{"compound": "the second intermediate in the aqueous cleavage of the B-O bond of B(OH)2-OSi(OH)3 (a cluster model of borosilicate glass) by HF with H3O⁺", "system": "3 further explicit waters, etchant at 1 mol/L, its parts already together, associative path; at this point: adduct", "method": "B3LYP-D4/C-PCM", "B(central)–O(leaving) bond length [Å]": 1.423, "boron–fluorine distance in the new bond [Å]": 1.414, "angle between the newly bound group and the leaving group at the reaction center [°]": 113}